First-principles data

| Compound | Case | Theory | Remark | Result |
|---|---|---|---|---|
| the reaction cyclo[CH(SiI)CHCHCHCH]* → (Cp)* + SiI* on Si/Ti-terminated C54-TiSi2(131) (axes a < b < c) | - | rev-vdW-DF2 | this method missed its lab check | forward activation barrier from the adsorbed reactant 0.80 eV |
| reaction Ru(CH2CHCHCH2)(PhEt)* → Ru(PhEt)* + CH2CHCHCH2* on Ru(0001) precovered with 0.6 PhEt per nm² | 1.59 nm² cell, PhEt: ethylbenzene | RPBE//rev-vdW-DF2 | a bond is so stretched that an adsorbate may be little more than its pieces; the barrier may be far too high, as the path may not begin at the reactant's lowest pose; DFT didn't follow the whole path | forward activation barrier from the adsorbed reactant 1.06 eV |
| the reaction CCHCHCCHC* → CCHCHC* + CHC* on Rh(111) precovered with 4.0 CO per nm² | 1.01 nm² cell | rev-vdW-DF2 | this method missed its lab check on clean surfaces' barriers | forward activation barrier from the adsorbed reactant 1.41 eV; E_a,rev (from separately adsorbed products) 1.11 eV; change in apparent activation energy relative to the clean surface, both measured from the gas phase 0.02 eV |
| adsorbed CH3OH splitting into adsorbed CH3 and OH on tetragonal MoSi2(110) with Mo/Si termination | - | RPBE//rev-vdW-DF2 | - | forward activation barrier from the adsorbed reactant 1.58 eV; TS energy vs. gas-phase reactant 1.30 eV |
| reaction Ir(MeCp)(chd)* → Ir(cyclo[C(CH2)CHCHCHCH])(chd)* + H* on Ir(211) precovered with 1.6 (MeCp) per nm² | 1.82 nm² cell, chd: 1,3-cyclohexadiene | r2SCAN+rVV10//rev-vdW-DF2 | the same calculation in rev-vdW-DF2 missed its lab check on clean surfaces' barriers; an adsorbate's ring lies on the surface, and has nearly left its metal | forward activation barrier from the adsorbed reactant 1.05 eV |
| bond scission of adsorbed CHNH2 that gives NH2* and CH* on the Al-terminated (100) surface of NiAl | - | RPBE//rev-vdW-DF2 | - | forward activation barrier from the adsorbed reactant 0.89 eV |
| SiH3N(CH3)2_ad → N(CH3)2_ad + SiH3_ad on F-precovered TaSi2(10-12) (Si-term., 15.7 F_ad/nm²) | 1.53 nm² cell | rev-vdW-DF2 | this method missed its lab check on clean surfaces' barriers; the surface itself rearranges; the layer rearranges into a lower form than its reference; it may split as it lands; the layer has a lower arrangement that the search missed; the barrier may be too high, as the path starts above the reactants' lowest state; counts from the reactant's rearranged layer; the top may be too high, as its layer is in a higher form than the reactant's; the search may have missed a lower arrangement of the layer; may include a further rebuilding of the surface; only an estimate, as no saddle converged | forward activation barrier from the adsorbed reactant 2.02 eV |
| reaction Co(acac)3* → Co(acac)2* + acac* on Si-terminated CoSi2(111) precovered with 2.0 acac per nm² | 1.49 nm² cell, acac: acetylacetonate | rev-vdW-DF2 | this method missed its lab check on clean surfaces' barriers; the surface itself rearranges; a lower path may have been missed; DFT didn't follow the whole path | forward activation barrier from the adsorbed reactant 1.55 eV; TS energy vs. gas-phase reactant 0.63 eV |
| surface dissociation step AlHF2* + * → AlHF* + F* on Al/Ru-terminated RuAl(110) | - | RPBE//rev-vdW-DF2 | the top lies below the separated reactants or products | forward activation barrier from the adsorbed reactant 0.51 eV; TS energy vs. gas-phase reactant -1.57 eV |
| reaction Sc(Me-amd)Cp2* → ScCp2* + Me-amd* on Sc/Si-terminated ScSi(010) (axes c < a < b) | Me-amd: N,N'-dimethylacetamidinate | RPBE//rev-vdW-DF2 | an adsorbate's ring lies on the surface, and has nearly left its metal | forward activation barrier from the adsorbed reactant 0.54 eV |
| dissociation of adsorbed Hf(N(CH3)2)3(Cp) into adsorbed Hf(N(CH3)2)3 and adsorbed Cp on Hf/N-terminated HfN(100) | - | optB88-vdW//rev-vdW-DF2 | the same calculation in rev-vdW-DF2 missed its lab check; a much lower path may exist; only an estimate, as no saddle converged | forward activation barrier from the adsorbed reactant 1.28 eV; TS energy vs. gas-phase reactant -1.37 eV |
| the reaction PF3* → PF2* + F* on Si-terminated Mo5Si3(110) | - | RPBE//rev-vdW-DF2 | - | forward activation barrier from the adsorbed reactant 0.87 eV; TS energy vs. gas-phase reactant 0.26 eV |
| the reaction MoOCl3* → MoOCl2* + Cl* on Si-terminated Mo3Si(110) precovered with 17.7 Si per nm² | 1.35 nm² cell | rev-vdW-DF2 | this method missed its lab check on clean surfaces' barriers; the surface itself rearranges; an adsorbed state may be short-lived; the layer rearranges into a higher form than its reference, and a lower one may exist; the search may have missed a lower arrangement of the layer; only an estimate, as no saddle converged | forward activation barrier from the adsorbed reactant 0.06 eV |
| elementary step SiH2I2(ads) → SiHI2(ads) + H(ads) on Ni-terminated δ-Ni2Si(100) (cell axes b < a < c) at Ni precoverage of 22.9 nm⁻² | 1.05 nm² cell | rev-vdW-DF2 | this method missed its lab check on clean surfaces' barriers; it may split as it lands; the saddle is mainly another motion than the bond's breaking; further bonds break past the saddle | forward activation barrier from the adsorbed reactant 0.05 eV |
| reaction cyclo[C(CH2)CCHCHCH]* → cyclo[C(CH)CCHCHCH]* + H* on Si-terminated PtSi(011) (axes b < a < c) precovered with 15.8 Si per nm² | 1.58 nm² cell | optB88-vdW//rev-vdW-DF2 | the same calculation in rev-vdW-DF2 missed its lab check on clean surfaces' barriers; the surface itself rearranges; the layer rearranges into a higher form than its reference, and a lower one may exist; the search may have missed a lower arrangement of the layer | forward activation barrier from the adsorbed reactant 1.25 eV; change in apparent activation energy relative to the clean surface, both measured from the gas phase -0.55 eV |
| reaction SiH3N(CH3)2* → N(CH3)2* + SiH3* on Ni/Si-terminated NiSi(111) precovered with 1.9 (EtCp) per nm² | 1.54 nm² cell | r2SCAN+rVV10//rev-vdW-DF2 | the same calculation in rev-vdW-DF2 missed its lab check on clean surfaces' barriers | forward activation barrier from the adsorbed reactant 0.29 eV |
| the reaction Al(CH3)2ClF* → Al(CH3)2F* + Cl* on Al-terminated D023-ZrAl3(110) | - | rev-vdW-DF2 | this method missed its lab check; the barrier may be too low, as DFT didn't follow the whole path | forward activation barrier from the adsorbed reactant 0.50 eV |
| reaction Al(N(CH3)2)(acac)* → Al(acac)* + N(CH3)2* on Al/Cu-terminated η2-CuAl(001) (axes b < c < a) | acac: acetylacetonate | r2SCAN+rVV10//rev-vdW-DF2 | the same calculation in rev-vdW-DF2 missed its lab check; the saddle has no imaginary mode on a rigid slab | forward activation barrier from the adsorbed reactant 1.48 eV |
| the reaction NiCp(NO)* → Ni(NO)* + (Cp)* on Si-terminated NiSi2(111) precovered with 7.8 H per nm² | 1.15 nm² cell | RPBE//rev-vdW-DF2 | the layer rearranges into a higher form than its reference, and a lower one may exist; the path may rise further; only an estimate, as no saddle converged; the reactant is unbound in this method, so this means little | forward activation barrier from the adsorbed reactant 1.43 eV |
| dissociation of adsorbed CN into C* and N* on Pt(111) | - | r2SCAN+rVV10//rev-vdW-DF2 | the same calculation in rev-vdW-DF2 missed its lab check; the saddle has no imaginary mode on a rigid slab; a much lower path may exist | forward activation barrier from the adsorbed reactant 1.44 eV |
| SiHCl2* → SiCl2* + H* on Si-terminated HfSi(210) (b < c < a) | - | RPBE//rev-vdW-DF2 | - | forward activation barrier from the adsorbed reactant 0.50 eV |
| reaction TiCp2* → Ti(cyclo[CCHCHCHCH])(Cp)* + H* on Si/Ti-terminated Ti5Si3(0001) | - | r2SCAN+rVV10//rev-vdW-DF2 | the same calculation in rev-vdW-DF2 missed its lab check; run without spin, with rev-vdW-DF2's change with spin added; the program warned about an electronic state | forward activation barrier from the adsorbed reactant 0.68 eV |
| Si2H6* → SiH3SiH2* + H* on CoSi(100) (Co/Si-terminated) with 3.2 nm⁻² of preadsorbed N,N'-dimethylacetamidinate | 1.56 nm² cell, Me-amd: N,N'-dimethylacetamidinate | optB88-vdW//rev-vdW-DF2 | the same calculation in rev-vdW-DF2 missed its lab check on clean surfaces' barriers; it may split as it lands; the layer has a lower arrangement that the search missed | forward activation barrier from the adsorbed reactant 0.13 eV |
| cleavage of SiH3Cl* into SiH2Cl* + H* on a tetragonal WSi2(112) slab terminated by Si and pre-covered by 4.0 N(CH3)2 per nm² | 1.24 nm² cell | optB88-vdW//rev-vdW-DF2 | the same calculation in rev-vdW-DF2 missed its lab check on clean surfaces' barriers | forward activation barrier from the adsorbed reactant 0.80 eV; E_a,rev (from separately adsorbed products) 1.42 eV; TS energy vs. gas-phase reactant 0.38 eV |